{"formula": "Rb2NaInI3Cl", "sg": "Pm", "xc": "PBEsol", "remark": "doubtful: the cell and its end members may not have kept one structure", "ΔE_mix vs. P2/m Rb2NaInI4 and P2/m Rb2NaInCl4 [meV per atom]": 17.39}
{"formula": "Rb2NaInICl3", "sg": "Pm", "xc": "r2SCAN", "remark": "doubtful: the cell and its end members may not have kept one structure", "ΔE_mix vs. P2/m Rb2NaInI4 and P2/m Rb2NaInCl4 [meV per atom]": 5.078}